Relaxed structures from a DFT study of Ni on Ga's site at the Ga core of the 30° Shockley partial in GaP (F-43m)

They can include metastable forms and reference structures, such as a clean host or a free molecule. Learned potentials proposed many of the starting structures, and made any amorphous part.

The defect in the perfect supercell (Ga287NiP288, charge -1, net moment 2 μB), relaxed in r2SCAN:
576
Lattice="20.0321 -18.8864 0 20.0321 18.8864 0 0 0 15.4207" pbc="T T T"
P 20.03 -16.529 -0.001
Ga 22.256 -15.739 -0.001
P 15.58 -13.381 -0.001
P 22.259 -13.378 -0.001
Ga 17.806 -12.594 -0.001
P 11.129 -10.231 0
P 17.807 -10.232 -0.001
Ga 13.355 -9.444 -0.001
Ga 20.034 -9.444 -0.002
P 13.355 -7.082 0
Ga 8.902 -6.295 0
Ga 15.581 -6.295 -0.001
P 8.902 -3.933 0
P 15.58 -3.934 -0.001
Ga 4.447 -3.147 0
Ga 11.128 -3.145 -0.001
Ga 17.807 -3.148 -0.001
P 4.45 -0.786 -0.001
P 11.129 -0.785 0
P 17.807 -0.787 0
Ga 6.676 0.003 -0.001
Ga 13.354 0.004 0
Ga 20.033 0 -0.001
P 6.678 2.364 -0.001
P 13.354 2.364 0
P 20.032 2.361 0.001
Ga 22.259 3.148 0
Ga 8.904 3.156 -0.001
Ga 15.581 3.153 0.001
P 8.907 5.515 -0.001
P 15.579 5.511 0.003
P 22.258 5.508 0.001
P 28.935 5.507 -0.001
Ga 11.132 6.316 -0.002
Ga 17.804 6.299 0.004
Ga 24.483 6.295 0
Ga 31.161 6.293 -0.001
P 17.804 8.658 0.005
P 24.483 8.657 0.001
Ga 20.027 9.444 0.004
Ga 26.708 9.443 0
Ga 13.372 9.46 0.028
P 20.028 11.805 0.002
P 26.709 11.805 0
Ga 15.561 12.566 0.024
Ga 22.251 12.59 0.001
P 22.255 14.951 0
Ga 20.024 18.882 -0.001
Ga 18.917 -15.742 1.926
P 18.92 -13.379 1.926
P 25.599 -13.376 1.926
Ga 14.467 -12.594 1.926
Ga 21.146 -12.591 1.926
P 14.468 -10.232 1.927
P 21.148 -10.23 1.926
P 27.828 -10.226 1.924
Ga 10.016 -9.443 1.927
Ga 16.694 -9.444 1.926
Ga 23.376 -9.442 1.924
P 10.015 -7.082 1.927
P 16.694 -7.083 1.926
P 23.38 -7.081 1.922
P 30.061 -7.078 1.91
Ga 12.241 -6.295 1.927
Ga 18.921 -6.296 1.925
Ga 25.614 -6.297 1.914
Ga 32.304 -6.32 1.916
P 32.273 -3.951 1.908
P 5.563 -3.934 1.927
P 12.241 -3.934 1.927
P 18.92 -3.935 1.926
P 25.602 -3.936 1.921
Ga 27.834 -3.156 1.912
Ga 34.493 -3.162 1.918
Ga 7.788 -3.146 1.927
Ga 14.467 -3.146 1.927
Ga 21.147 -3.149 1.925
P 1.11 -0.788 1.926
P 7.789 -0.785 1.927
P 14.467 -0.786 1.927
P 21.146 -0.787 1.926
P 27.825 -0.792 1.921
P 34.497 -0.795 1.923
Ga 3.335 0 1.927
Ga 10.015 0.004 1.927
Ga 16.694 0.002 1.927
Ga 23.373 -0.002 1.924
Ga 30.055 -0.015 1.913
Ga 36.719 -0.007 1.925
P 3.338 2.361 1.927
P 10.016 2.364 1.927
P 16.693 2.361 1.929
P 23.371 2.36 1.927
P 30.05 2.352 1.922
P 36.724 2.357 1.926
Ga 18.919 3.149 1.929
Ga 25.598 3.146 1.925
Ga 32.274 3.142 1.924
Ga 5.564 3.151 1.926
Ga 12.242 3.155 1.927
P 12.243 5.513 1.927
P 18.919 5.509 1.931
P 25.596 5.508 1.927
P 32.274 5.505 1.926
Ga 7.794 6.303 1.925
Ga 14.473 6.291 1.94
Ga 21.144 6.296 1.929
Ga 27.823 6.295 1.926
P 14.478 8.64 1.948
P 21.144 8.657 1.931
P 27.822 8.656 1.928
Ga 16.695 9.441 1.939
Ga 23.369 9.444 1.929
Ga 10.027 9.452 1.919
P 16.707 11.799 1.944
P 23.369 11.805 1.929
Ga 18.922 12.587 1.938
Ga 25.594 12.591 1.928
P 18.914 14.949 1.925
Ga 21.137 15.736 1.927
P 26.716 -7.081 3.848
Ga 22.265 -6.297 3.849
Ga 28.948 -6.3 3.837
P 28.938 -3.937 3.846
Ga 24.489 -3.151 3.848
Ga 31.169 -3.16 3.835
P 31.161 -0.794 3.847
Ga 26.714 -0.004 3.848
Ga 33.386 -0.008 3.85
Ga 28.938 3.142 3.849
P 20.031 -16.527 3.854
Ga 22.256 -15.739 3.854
P 15.58 -13.38 3.854
P 22.259 -13.378 3.854
Ga 17.806 -12.593 3.854
Ga 24.486 -12.589 3.854
P 11.129 -10.231 3.854
P 17.808 -10.231 3.854
P 24.487 -10.229 3.853
Ga 13.355 -9.444 3.854
Ga 20.035 -9.444 3.853
Ga 26.716 -9.441 3.85
P 13.354 -7.082 3.854
P 20.035 -7.083 3.852
Ga 8.901 -6.295 3.855
Ga 15.581 -6.295 3.854
P 8.902 -3.933 3.855
P 15.58 -3.934 3.854
P 22.26 -3.935 3.851
P 35.61 -3.939 3.853
Ga 4.448 -3.147 3.855
Ga 11.127 -3.146 3.855
Ga 17.807 -3.147 3.854
P 4.45 -0.786 3.855
P 11.128 -0.785 3.855
P 17.806 -0.787 3.855
P 24.485 -0.789 3.851
P 37.836 -0.79 3.854
Ga 6.676 0.003 3.855
Ga 13.354 0.003 3.855
Ga 20.033 0 3.854
P 6.677 2.363 3.854
P 13.354 2.363 3.856
P 20.032 2.361 3.856
P 26.71 2.359 3.852
P 33.386 2.356 3.853
Ga 15.583 3.145 3.861
Ga 22.258 3.148 3.855
Ga 35.611 3.144 3.853
Ga 8.904 3.153 3.855
P 8.905 5.512 3.854
P 15.584 5.501 3.866
P 22.258 5.509 3.857
P 28.936 5.506 3.853
Ga 11.132 6.302 3.855
Ga 17.808 6.294 3.861
Ga 24.483 6.296 3.855
Ga 31.161 6.293 3.853
P 11.132 8.66 3.854
P 17.811 8.653 3.865
P 24.483 8.657 3.857
Ga 13.362 9.443 3.865
Ga 20.033 9.442 3.861
Ga 26.708 9.444 3.855
P 13.358 11.801 3.872
P 20.038 11.803 3.864
P 26.708 11.805 3.856
Ga 15.581 12.583 3.863
Ga 22.259 12.59 3.86
P 22.255 14.952 3.855
Ga 17.8 15.733 3.854
Ga 20.028 18.884 3.854
Ga 18.917 -15.741 5.782
P 18.919 -13.379 5.782
P 25.598 -13.376 5.782
Ga 14.468 -12.593 5.781
Ga 21.145 -12.591 5.782
P 14.468 -10.231 5.782
P 21.147 -10.23 5.781
P 27.825 -10.227 5.781
Ga 10.016 -9.444 5.782
Ga 16.695 -9.444 5.781
Ga 23.374 -9.443 5.78
P 10.016 -7.082 5.782
P 16.694 -7.083 5.781
P 23.373 -7.082 5.778
P 30.049 -7.08 5.776
Ga 12.241 -6.295 5.782
Ga 18.922 -6.296 5.78
Ga 25.603 -6.297 5.776
Ga 32.279 -6.3 5.793
P 5.563 -3.934 5.783
P 12.241 -3.934 5.782
P 18.92 -3.935 5.781
P 25.599 -3.935 5.777
P 32.272 -3.937 5.774
Ga 27.829 -3.152 5.775
Ga 34.498 -3.156 5.781
Ga 7.788 -3.146 5.783
Ga 14.467 -3.146 5.782
Ga 21.147 -3.149 5.779
P 1.111 -0.788 5.782
P 7.789 -0.785 5.783
P 14.467 -0.786 5.783
P 21.146 -0.788 5.781
P 27.823 -0.789 5.777
P 34.498 -0.791 5.78
Ga 3.336 0 5.782
Ga 10.015 0.004 5.783
Ga 16.694 0 5.785
Ga 23.373 -0.002 5.779
Ga 30.051 -0.005 5.775
Ga 36.722 -0.005 5.782
P 3.338 2.361 5.782
P 10.016 2.363 5.783
P 16.694 2.36 5.789
P 23.372 2.36 5.781
P 30.048 2.358 5.778
P 36.724 2.358 5.782
Ga 18.92 3.148 5.786
Ga 25.598 3.147 5.779
Ga 32.274 3.144 5.78
Ga 5.564 3.15 5.782
Ga 12.242 3.153 5.784
P 12.242 5.511 5.785
P 18.92 5.507 5.789
P 25.597 5.508 5.782
P 32.274 5.507 5.781
Ga 7.793 6.3 5.782
Ga 14.47 6.298 5.79
Ga 21.145 6.295 5.786
Ga 27.823 6.294 5.78
P 14.469 8.655 5.796
P 21.146 8.656 5.789
P 27.822 8.656 5.782
Ga 10.022 9.447 5.782
Ga 16.693 9.443 5.79
Ga 23.37 9.443 5.786
P 16.694 11.803 5.795
P 23.37 11.804 5.788
Ga 18.917 12.588 5.79
Ga 25.595 12.591 5.785
P 18.916 14.95 5.784
Ga 21.14 15.737 5.783
P 20.031 -16.527 7.71
Ga 22.256 -15.739 7.71
P 15.58 -13.38 7.709
P 22.258 -13.378 7.71
Ga 17.806 -12.593 7.71
Ga 24.485 -12.589 7.71
P 11.129 -10.23 7.71
P 17.807 -10.231 7.709
P 24.486 -10.229 7.709
Ga 13.355 -9.444 7.71
Ga 20.034 -9.444 7.709
Ga 26.714 -9.44 7.71
P 13.355 -7.082 7.71
P 20.033 -7.083 7.708
P 26.71 -7.08 7.705
Ga 8.903 -6.294 7.711
Ga 15.582 -6.295 7.709
Ga 22.261 -6.296 7.706
Ga 28.941 -6.297 7.708
P 8.902 -3.933 7.71
P 15.581 -3.934 7.71
P 22.259 -3.935 7.707
P 28.935 -3.934 7.703
P 35.608 -3.937 7.712
Ga 31.165 -3.152 7.706
Ga 4.447 -3.148 7.711
Ga 11.128 -3.145 7.71
Ga 17.808 -3.149 7.71
Ga 24.487 -3.15 7.705
P 4.45 -0.786 7.71
P 11.129 -0.785 7.71
P 17.807 -0.788 7.711
P 24.484 -0.788 7.706
P 31.159 -0.788 7.704
P 37.835 -0.79 7.71
Ga 6.676 0.002 7.71
Ga 13.355 0.004 7.711
Ga 20.034 -0.001 7.71
Ga 26.712 -0.002 7.705
Ga 33.385 -0.006 7.709
P 6.677 2.363 7.71
P 13.354 2.364 7.712
P 20.034 2.36 7.712
P 26.71 2.361 7.707
P 33.386 2.358 7.708
Ga 22.26 3.147 7.71
Ga 28.936 3.147 7.706
Ga 35.611 3.144 7.71
Ga 8.903 3.153 7.711
Ga 15.58 3.154 7.716
P 8.904 5.512 7.711
P 15.579 5.514 7.722
P 22.259 5.508 7.713
P 28.935 5.509 7.708
Ga 11.131 6.304 7.713
Ga 17.805 6.298 7.716
Ga 24.485 6.295 7.711
Ga 31.162 6.294 7.709
P 11.13 8.662 7.713
P 17.804 8.657 7.72
P 24.485 8.656 7.713
Ga 20.028 9.444 7.716
Ga 26.71 9.443 7.711
Ga 13.357 9.451 7.723
P 13.349 11.808 7.726
P 20.026 11.804 7.721
P 26.71 11.804 7.712
Ga 15.574 12.586 7.722
Ga 22.251 12.59 7.716
P 22.255 14.951 7.712
Ga 17.799 15.733 7.712
Ga 20.027 18.884 7.71
Ga 18.917 -15.741 9.637
P 18.919 -13.379 9.637
P 25.598 -13.376 9.637
Ga 14.467 -12.593 9.637
Ga 21.145 -12.591 9.637
P 14.468 -10.231 9.637
P 21.147 -10.23 9.637
P 27.825 -10.225 9.638
Ga 10.016 -9.443 9.638
Ga 16.694 -9.444 9.637
Ga 23.375 -9.442 9.637
Ga 30.054 -9.43 9.644
P 10.016 -7.082 9.638
P 16.694 -7.083 9.637
P 23.372 -7.082 9.634
P 30.047 -7.073 9.634
Ga 12.242 -6.295 9.637
Ga 18.921 -6.296 9.636
Ga 25.601 -6.296 9.636
P 5.563 -3.934 9.639
P 12.241 -3.933 9.637
P 18.92 -3.936 9.637
P 25.596 -3.934 9.631
P 32.265 -3.935 9.632
Ga 27.826 -3.15 9.635
Ga 34.489 -3.157 9.643
Ga 7.788 -3.146 9.638
Ga 14.468 -3.146 9.637
Ga 21.148 -3.149 9.636
P 1.11 -0.789 9.638
P 7.79 -0.785 9.638
P 14.468 -0.786 9.638
P 21.146 -0.788 9.637
P 27.821 -0.787 9.631
P 34.496 -0.791 9.637
Ga 3.335 0 9.638
Ga 10.015 0.005 9.638
Ga 16.694 0.002 9.639
Ga 23.374 -0.002 9.636
Ga 30.049 -0.001 9.633
Ga 36.719 -0.006 9.638
P 3.338 2.361 9.638
P 10.016 2.365 9.639
P 16.694 2.362 9.641
P 23.372 2.36 9.637
P 30.047 2.362 9.633
P 36.724 2.358 9.637
Ga 18.92 3.149 9.64
Ga 25.599 3.146 9.636
Ga 32.274 3.144 9.637
Ga 5.564 3.151 9.638
Ga 12.242 3.157 9.64
P 12.241 5.515 9.642
P 18.919 5.509 9.643
P 25.598 5.508 9.638
P 32.274 5.507 9.637
Ga 7.793 6.303 9.639
Ga 14.464 6.314 9.649
Ga 21.145 6.296 9.64
Ga 27.823 6.294 9.637
P 21.144 8.656 9.643
P 27.823 8.656 9.638
Ga 16.684 9.449 9.646
Ga 23.369 9.443 9.64
P 23.369 11.804 9.641
Ga 18.9 12.588 9.649
Ga 25.594 12.591 9.639
P 18.912 14.95 9.641
Ga 21.136 15.736 9.639
Ga 32.285 -6.302 9.677
P 14.457 8.674 9.661
P 16.673 11.807 9.66
P 20.03 -16.528 11.565
Ga 22.256 -15.739 11.565
P 15.58 -13.38 11.565
P 22.259 -13.378 11.565
Ga 17.806 -12.593 11.565
Ga 24.486 -12.588 11.566
P 11.129 -10.231 11.565
P 17.807 -10.231 11.565
P 24.488 -10.228 11.565
Ga 13.355 -9.444 11.565
Ga 20.034 -9.444 11.565
Ga 26.717 -9.435 11.568
P 13.355 -7.082 11.565
P 20.034 -7.083 11.564
P 26.714 -7.078 11.559
Ga 8.902 -6.295 11.566
Ga 15.581 -6.295 11.565
Ga 22.262 -6.297 11.563
Ga 28.954 -6.301 11.585
P 8.902 -3.933 11.565
P 15.581 -3.934 11.565
P 22.26 -3.936 11.563
P 28.935 -3.934 11.553
P 35.6 -3.943 11.569
Ga 24.489 -3.151 11.562
Ga 31.17 -3.154 11.578
Ga 4.447 -3.147 11.566
Ga 11.128 -3.145 11.565
Ga 17.808 -3.148 11.565
P 4.45 -0.786 11.565
P 11.129 -0.785 11.565
P 17.807 -0.787 11.566
P 24.485 -0.788 11.563
P 31.156 -0.786 11.556
P 37.833 -0.793 11.565
Ga 6.676 0.003 11.566
Ga 13.355 0.005 11.566
Ga 20.034 0 11.565
Ga 26.714 -0.003 11.562
Ga 33.381 -0.008 11.567
P 6.678 2.364 11.565
P 13.354 2.364 11.567
P 20.033 2.36 11.567
P 26.71 2.36 11.563
P 33.386 2.357 11.564
Ga 22.259 3.147 11.565
Ga 28.937 3.145 11.563
Ga 35.61 3.143 11.565
Ga 8.904 3.157 11.566
Ga 15.58 3.154 11.568
P 8.906 5.516 11.566
P 15.579 5.513 11.571
P 22.258 5.508 11.567
P 28.936 5.508 11.565
Ga 11.131 6.316 11.569
Ga 17.804 6.301 11.569
Ga 24.484 6.295 11.566
Ga 31.161 6.294 11.565
P 11.132 8.67 11.571
P 17.802 8.659 11.572
P 24.483 8.656 11.567
Ga 20.026 9.444 11.569
Ga 26.709 9.443 11.566
Ga 13.344 9.514 11.587
P 20.027 11.804 11.571
P 26.709 11.805 11.566
Ga 15.51 12.578 11.585
Ga 22.251 12.59 11.568
P 22.254 14.951 11.567
Ga 17.788 15.73 11.568
Ga 20.025 18.882 11.566
P 13.266 11.867 11.659
P 32.245 -4.049 13.445
Ga 18.914 -15.745 13.492
P 18.918 -13.382 13.492
P 25.604 -13.37 13.492
Ga 14.467 -12.593 13.492
Ga 21.144 -12.593 13.492
P 14.468 -10.231 13.492
P 21.146 -10.231 13.492
P 27.844 -10.211 13.491
Ga 10.016 -9.444 13.493
Ga 16.694 -9.444 13.492
Ga 23.374 -9.443 13.492
Ga 30.07 -9.371 13.491
P 10.016 -7.082 13.493
P 16.694 -7.083 13.492
P 23.375 -7.082 13.491
P 30.159 -7.017 13.453
Ga 12.242 -6.295 13.493
Ga 18.921 -6.296 13.492
Ga 25.607 -6.299 13.488
P 5.563 -3.934 13.493
P 12.241 -3.934 13.493
P 18.92 -3.935 13.492
P 25.6 -3.936 13.488
Ga 27.833 -3.155 13.484
Ga 34.438 -3.191 13.488
Ga 7.788 -3.146 13.493
Ga 14.467 -3.146 13.492
Ga 21.148 -3.149 13.491
P 1.11 -0.788 13.493
P 7.79 -0.785 13.493
P 14.467 -0.785 13.493
P 21.146 -0.788 13.492
P 27.824 -0.79 13.488
P 34.488 -0.812 13.49
Ga 3.335 0.001 13.493
Ga 10.015 0.005 13.493
Ga 16.694 0.002 13.493
Ga 23.374 -0.002 13.491
Ga 30.053 -0.007 13.488
Ga 36.71 -0.016 13.492
P 3.34 2.363 13.492
P 10.017 2.365 13.493
P 16.693 2.362 13.494
P 23.372 2.36 13.493
P 30.048 2.358 13.491
P 36.721 2.351 13.492
Ga 18.919 3.15 13.494
Ga 25.598 3.146 13.492
Ga 32.274 3.143 13.491
Ga 5.566 3.155 13.493
Ga 12.242 3.158 13.494
P 12.242 5.516 13.494
P 18.919 5.51 13.496
P 25.597 5.508 13.493
P 32.274 5.506 13.492
Ga 7.8 6.315 13.493
Ga 14.466 6.314 13.496
Ga 21.144 6.297 13.495
Ga 27.823 6.294 13.492
P 14.46 8.668 13.501
P 21.143 8.657 13.496
P 27.823 8.656 13.493
Ga 23.368 9.443 13.495
Ga 16.682 9.45 13.499
P 16.678 11.807 13.5
P 23.369 11.804 13.495
Ga 18.9 12.586 13.496
Ga 25.593 12.591 13.494
P 18.912 14.949 13.493
Ga 21.135 15.736 13.494
Ni 32.315 -6.312 13.583
Ga 24.487 -12.587 15.419
P 24.49 -10.228 15.418
Ga 26.719 -9.436 15.413
P 20.034 -7.083 15.419
P 26.733 -7.078 15.409
Ga 22.262 -6.297 15.418
Ga 28.983 -6.307 15.365
P 35.598 -3.952 15.412
P 22.26 -3.935 15.418
P 28.943 -3.941 15.41
Ga 24.489 -3.151 15.415
Ga 31.186 -3.188 15.365
P 24.485 -0.788 15.418
P 31.164 -0.81 15.408
P 37.833 -0.794 15.419
Ga 26.714 -0.004 15.415
Ga 33.383 -0.012 15.413
P 26.71 2.359 15.419
P 33.386 2.354 15.418
Ga 28.937 3.144 15.418
Ga 35.61 3.142 15.419
P 11.139 8.671 15.415
P 13.359 11.791 15.417
Ga 17.785 15.727 15.418
